DFT results

r²SCAN+rVV10 gives radium tin sulfide (RaSnS2) [P21/c] a calculated least direct gap of 2.20 eV and a calculated band gap with spin-orbit coupling of 2.15 eV.
HSE06 hybrid DFT gives Fr2YbAgCl6 [Fm-3m] a calculated least direct gap of 2.61 eV.
HSE06 hybrid DFT gives silver lead manganese fluoride (Ag2PbMnF8) [P2/m] a calculated least direct gap of 2.31 eV and a calculated band gap with spin-orbit coupling of 2.17 eV.
r2SCAN meta-GGA predicts that Cs2Sn(IO3)6 [R-3] has a calculated least direct gap of 3.85 eV and a calculated band gap with spin-orbit coupling of 3.69 eV.
HSE06 hybrid DFT predicts that potassium lanthanum iridium oxide (K2La2IrO7) [R-3c] has a calculated least direct gap of 2.22 eV.
HSE06 hybrid DFT gives barium rhodium iridium oxide (Ba2RhIr3O12) [C2] a calculated least direct gap of 0.59 eV.
HSE06 hybrid DFT predicts that lithium nickel chloride (Li5NiCl8) [Cmmm] has a calculated least direct gap of 1.32 eV.
HSE06 hybrid DFT predicts that CuBaO2Br [Cmcm] has a calculated least direct gap of 2.86 eV and a calculated band gap with spin-orbit coupling of 2.64 eV.